a single Fe adatom on bare TiN(111), ending in Ti by r2SCAN+rVV10 (remark: this method missed its lab check on barriers; functionals disagree on its spin; the slab's magnetism may be an artefact) → Ed (hopping, easiest direction) 0.130 eV
gaseous CH3, name: methyl radical by binary-encounter-Bethe (BEB) theory on Hartree-Fock orbitals with an ωB97M-V threshold (remark: not checked against measurements) → total electron impact ionisation cross-section at 70 eV 3.14 Å², total electron impact ionisation cross-section at 100 eV 3.04 Å², total electron impact ionisation cross-section at 200 eV 2.38 Å², total electron impact ionisation cross-section at 500 eV 1.38 Å², total electron impact ionisation cross-section at 1000 eV 0.832 Å²
freestanding (011̄2)-oriented α-Ga₂O₃ (corundum structure, R3̄c) film 10 cation layers thick, orientation given in the axes of a 5.0 × 5.0 × 13.4 Å cell, both faces clean by r2SCAN+rVV10 (remark: not checked against measurements) → mean d(M–O_3c) at the surface 1.94 Å, mean Bader charge qB of μ_3-O at the surface -1.26 e, mean d(M–O_4c) at the surface 2.02 Å, mean Bader charge qB of μ_4-O at the surface -1.29 e
COOH adsorbed on Al-terminated RuAl(100) by r2SCAN+rVV10//rev-vdW-DF2 (remark: the same calculation in rev-vdW-DF2 missed its lab check) → ΔE_form with H₂O, CH₄ and H₂ gases as the energy reference 1.13 eV
Pt5P2 (C2/c), r2SCAN structure, axes b < c < a by HSE06 + Boltzmann transport with a constant relaxation time (remark: the same calculation in r2SCAN missed its lab check on Hall coefficients for a constant mean free path; a component's sign depends on the scattering that is assumed) → ordinary ⟨RH⟩ (295 K, B → 0, orientation average) 1.31 ×10⁻¹⁰ m³/C
4H-silicon carbide, Fe in an interstitial position (Feᵢ), total magnetic moment 0 μB for q = +2 and 1 μB for q = +1, metastable configuration at q = +1 by DD-r2SCAN (remark: a lower electronic state was found) → transition level ε(+1/+2) measured from the VBM 1.31 eV, transition level ε(+1/+2) measured down from the CBM 2.19 eV
thermal atomic layer deposition of Rh on Rh(111) using CpRh(CO)2 and H₂, doses: 10 Pa for 2 s then 100 Pa for 10 s, with 5 s purges by a mean-field microkinetic model on RPBE//rev-vdW-DF2 (worse than guessing on published processes) (remark: this model missed its lab check; the model has no sink for the precursor's carbon, so any that stays limits growth; near this end, may be a numerical spike) → minimum temperature of the ALD window, scanned from 50 to 400 °C 75 °C
monoclinic (P21/c) HfO2 with Gd on 3.12% of the cation sites and F on 1.56% of the anion sites, stress-free, one quasi-random Hf31GdO63F cell by PBEsol (remark: not checked against measurements) → relative energy with respect to the ferroelectric Pca2_1 phase -56.5 meV per formula unit
the reaction Ru(tmm)* → Ru(CH2C(CH)CH2)* + H* on Ru(10-15), tmm: trimethylenemethane by r2SCAN+rVV10//rev-vdW-DF2 (remark: this method puts whole depositions too far uphill) → energy of reaction with all species adsorbed separately -0.27 eV
gas-phase ion-pair formation e⁻ + Ge(vinyl) → Ge⁺ + C2H3⁻ + e⁻ by ωB97M-V//ωB97X-D3(BJ) (remark: not checked against measurements) → Eth (thermochemical, 0 K) 9.97 eV
low-density a-InGaZnO₄ (ρ = 4.75 g/cm³), O atom (neighbours Zn at 2.02 Å (which has 3 O), Zn at 2.08 Å (3 O), In at 2.16 Å (5 O), In at 2.16 Å (5 O); 2.65 Å from the defect) at an O vacancy holding two H (charge +1; as two H on metals; the missing O was bonded to 1 In and 3 Zn; nearest metals Zn at 1.8 Å, In at 2.0 Å, Zn at 2.1 Å, Zn at 3.0 Å and Zn at 3.1 Å) by LAK on r2SCAN geometries (remark: a learned potential made the glass; the structure isn't a minimum in HSE06; this form is never the stable one in HSE06) → Fermi contact coupling A_iso of ¹⁷O -4.2 MHz, principal ¹⁷O hyperfine coupling constant of smallest magnitude 1.1 MHz, principal value of A(¹⁷O) with the second-largest magnitude 1.3 MHz, largest-magnitude principal value of the ¹⁷O hyperfine tensor -15.0 MHz
amorphous SiO2 with 4.1 OH per nm², reaction O-H* + (O)2Zr(NMe2)2* → (O)3Zr(NMe2)* + HNMe2 (later ligand exchange; following O-H* + Zr(NMe2)4 → O-Zr(NMe2)3* + HNMe2 and then O-H* + O-Zr(NMe2)3* → (O)2Zr(NMe2)2* + HNMe2; the grafted Zr is bonded to two O of the surface), 1.45 nm² cell by ωB97M-V//r2SCAN+rVV10 with a CCSD(T) cluster correction (remark: not checked against measurements; may be largely strain; one patch of a glass that a learned potential made) → ΔE_rxn (separated products) 0.16 eV, reaction energy, final state = products on the surface before desorption -0.96 eV, desorption energy of the gas-phase product 1.12 eV
N on O's site in amorphous In-Ga oxide (In:Ga = 1:1), at an O site originally bonded to Ga at 1.83 Å, In at 2.09 Å, In at 2.10 Å by r2SCAN (remark: a learned potential made the glass; not checked against measurements, and a related check on crystals missed; a single hole may be bound too weakly; one site in one model) → transition level ε(-1/0) measured down from the CBM 0.15 eV, transition level ε(-1/0) measured from the VBM 1.27 eV
a-In–Ga–Zn–O with cation ratio In:Ga:Zn = 5:1:3, O atom (bonded to 1 In and 3 Zn; 2.77 Å from the defect) at an O vacancy holding one H (charge -1; as H on metal; the missing O was bonded to 3 In and 1 Zn; nearest metals In at 1.9 Å, Zn at 2.3 Å, In at 2.3 Å, In at 2.5 Å and In at 3.7 Å) by r2SCAN (remark: such values missed their lab check; a learned potential made the glass; it may ionize in a larger cell; metals trap two of the electrons, and in HSE06 such forms are almost never as stable as charge +1) → NQCC C_Q for ¹⁷O 2.89 MHz, electric field gradient asymmetry parameter 0.26
wurtzite Zn0.67Mg0.33O with Ga on 12.5% of the cation sites and compensating vacancies on 6.25% of the cation sites, stress-free, one quasi-random Zn23Mg16Ga6O48 cell by PBEsol (remark: the same calculation in HSE06 missed its lab check) → calculated band-gap energy (counting any defect levels) 1.25 eV
diamond cubic silicon (Fd3̄m, cubic), Be in an interstitial position (Beᵢ), most stable geometry for each charge state by HSE06 → transition level ε(+1/+2) measured from the VBM 0.39 eV, dε(+2/+1)/dP, referenced to the VBM 5 meV/GPa, linear pressure coefficient of E_CBM − ε(+2/+1) -23 meV/GPa
gas-phase dissociative ionization e⁻ + Ir(Me-amd)(C2H4) → Ir(Me-amd) + C2H4⁺ + 2 e⁻, Me-amd: N,N'-dimethylacetamidinato by B2GP-PLYP-D3(BJ)//ωB97X-D3(BJ) (remark: not checked against measurements) → Eth (thermochemical, 0 K) 12.96 eV
gaseous AgCl(PMe3) by PBE0-D3(BJ) → central-atom-to-ligand Ag-Cl distance 2.289 Å, central-atom-to-ligand Ag-P distance 2.322 Å, IAO net atomic charge on the central silver atom 0.44 e, central-atom Ag charge from Bader charge analysis 0.31 e
beta-silicon nitride (P6₃/m, hexagonal), Re incorporated on the Si sublattice (ReSi), total magnetic moment 0 μB for q = -1 and 1 μB for q = -2, metastable configuration at q = -1 by DD-r2SCAN (remark: one charge is never the lowest (negative U)) → transition level ε(-2/-1) measured from the VBM 3.03 eV, transition level ε(-2/-1) measured down from the CBM 3.92 eV
subsurface interstitial N under the Al-terminated θ-CuAl2(001) surface, 1.4 N atoms/nm², most stable site 2.15 to 5 Å deep by r2SCAN+rVV10 on rescaled rev-vdW-DF2 geometries (remark: the same calculation in rev-vdW-DF2 missed its lab check on pure metals) → energy change on absorbing one nitrogen atom from NH₃ gas, leaving 3/2 H₂ in the gas phase (negative if energy is released) -0.11 eV, ΔE relative to on-surface N 0.50 eV
Co3Mn surface alloy on Co(0001), confined to the top layer by RPBE (remark: the added element's arrangement is assumed) → d-band centroid of outermost-layer Co measured from the Fermi level -1.25 eV, d-band centroid of outermost-layer Mn measured from the Fermi level -0.21 eV
monoclinic HfO2 (P21/c), In on Hf's site next to a vacancy of O, charge 0, spin 1/2, on the O site with 3 Hf at a mean 2.08 Å, about C1 symmetry, nucleus: O with 3 Hf at 2.14 to 2.21 Å and 1 In at 2.19 Å, 2.19 Å from the atom with the most spin by HSE06 (remark: this charge is never the stable one) → ¹⁷O hyperfine coupling (Axx + Ayy + Azz)/3 -34.0 MHz, uniaxial hyperfine constant b of the oxygen-17 nucleus (A∥ = a + 2b) -5.46 MHz, e²qQ/h for ¹⁷O -1.47 MHz, asymmetry parameter η 0.34, spin-up minus spin-down electron count in the atom's Voronoi cell 0.040 electrons, s-orbital spin population in the atom's PAW sphere 0.004 electrons
gas-phase metathesis TaCl₅ + Al(N(CH₃)₂)3 → Ta(N(CH₃)₂)Cl₄ + Al(N(CH₃)₂)2Cl by ωB97X-D3(BJ) → Ta-N distance (new bond, first product) 1.90 Å, Mayer bond index for the Ta-N bond formed in the first product 1.35, Hirshfeld charge of Ta in the first product 0.63 e, r(Al–Cl) for the bond formed in the second product 2.10 Å, Mayer bond order between the newly bonded Al and Cl atoms in the second product 1.13, Hirshfeld charge of the aluminum atom in the second product 0.57 e
the gas-phase dissociative ionization e⁻ + SnCl(NH2)2 → SnCl(NH2) + NH2⁺ + 2 e⁻ by PBE0-D3(BJ)//ωB97X-D3(BJ) (remark: not checked against measurements) → Eth (thermochemical, 0 K) 12.31 eV
Sr-doped polar orthorhombic HfO₂ (Pca2₁) with Sr on 3.12% of cation sites and charge-compensating vacancies on 1.56% of O sites, σ = 0, Hf₃₁SrO₆₃ SQS (one configuration), monodomain, direction 1 = longest axis, direction 3 = +P defined from the fluorite structure by r2SCAN+rVV10 (remark: not checked against measurements) → piezoelectric coefficient d33 -2.1 pm/V, piezoelectric coefficient d31 -2.2 pm/V, piezoelectric coefficient d32 -2.4 pm/V, piezoelectric coefficient d15 -2.6 pm/V, piezoelectric coefficient d24 5.8 pm/V, effective piezoelectric coefficient d33,f of a clamped film along c -3.60 pm/V
freestanding (111)-oriented ZrO₂ thin film 5 cation layers thick, cut from the ferroelectric orthorhombic Pca2_1 phase, polar axis along c, 4 H₂O adsorbed on each surface per 46 Å² cell by r2SCAN+rVV10 (remark: not checked against measurements; includes the effect of the field from its faces' net charge) → excess stress per surface in the direction of the 7.17 Å cell edge (positive values tensile) -1.47 N/m, surface excess stress per side of the slab, at right angles to the 7.17 Å cell axis (negative if compressive) -0.17 N/m, absolute excess shear stress per surface along the 7.17 Å lattice vector 0.40 N/m
an isolated pair of neutral S and Sn atoms, lowest electronic state found, the interaction energy over the bare nuclei's repulsion by scalar-relativistic r2SCAN (remark: not checked against measurements) → V(r)/[Z₁Z₂e²/(4πε₀r)] at a separation of 0.25 Å 0.184, V(r)/[Z₁Z₂e²/(4πε₀r)] at a separation of 0.3 Å 0.147, V(r)/[Z₁Z₂e²/(4πε₀r)] at a separation of 0.35 Å 0.118, V(r)/[Z₁Z₂e²/(4πε₀r)] at a separation of 0.4 Å 0.0947, V(r)/[Z₁Z₂e²/(4πε₀r)] at a separation of 0.45 Å 0.0770, V(r)/[Z₁Z₂e²/(4πε₀r)] at a separation of 0.5 Å 0.0636
non-crystalline In-Zn oxide of metal composition In:Zn = 1:2, Zn atom (bonded to 4 O; 3.77 Å from the defect) at interstitial H (charge -1; as H on metal; nearest metals Zn at 1.6 Å, In at 2.3 Å, In at 2.5 Å, Zn at 2.8 Å and In at 3.1 Å) by HSE06 on r2SCAN geometries (remark: such values missed their lab check; a learned potential made the glass; the structure isn't a minimum in HSE06; usually not the lowest form at this charge; includes a lasting rearrangement of the glass) → zinc-67 quadrupolar coupling C_Q -14.5 MHz
the gas-phase ion-pair formation e⁻ + BiOCl → BiO⁺ + Cl⁻ + e⁻ by r2SCAN-D4//ωB97X-D3(BJ) (remark: not checked against measurements) → Eth (thermochemical, 0 K) 7.68 eV
hexagonal lanthanum oxide, Sn incorporated on the La sublattice (SnLa), charge -1, atom: Sn with 4 O at 2.19 to 2.30 Å, part of the defect by PBEsol ΔSCF on r2SCAN geometries (remark: such values missed their lab check, which had only other elements) → Sn 3d core-level binding energy shift relative to substitutional Sn on the La site in charge state +1 -0.75 eV
rutile titanium dioxide (P4₂/mnm, tetragonal), missing Ti atom (VTi), charge -3, spin 1/2, about C1 symmetry, nucleus: Ti with 6 O at 1.86 to 2.11 Å, 3.2 Å from the atom with the most spin by PBEsol on HSE06 geometries (remark: this charge is never the stable one) → ⁴⁷Ti Fermi contact term a_iso 0.99 MHz, dipolar hyperfine constant T for ⁴⁷Ti (A∥ = a_iso + 2T) -0.12 MHz, ⁴⁷Ti QCC -12.5 MHz, spin-up minus spin-down electron count in the atom's Voronoi cell -0.002 electrons
Ru atom inserted into amorphous Ta₅₀Si₂₀N₃₀, initial guess: largest voids, structure relaxed, mean across sites by PBEsol on r2SCAN geometries (remark: the same calculation in r2SCAN missed its lab check; a learned potential made the glass; single hops understate the barrier to diffusion) → Em of the easiest single hop 1.28 eV, E_sol(TS) of the lowest-barrier hop, ref. bulk Ru 1.07 eV